Crystal  Symmetry  Functional  Result
orthorhombic NaTeO₂F  Pnma  r²SCAN  total magnetic moment per atom 0.00 μB/atom
orthorhombic Rb₂Zn₃Te₄  C222  HSE06 with spin-orbit coupling  overall uniaxial spin fraction at the conduction band minimum in HSE06 52 %; difference between the minimum direct gap and the fundamental gap (HSE06+SOC) 0.00 eV; valley splitting energy at the top of the valence band with the HSE06 hybrid functional 0.000 meV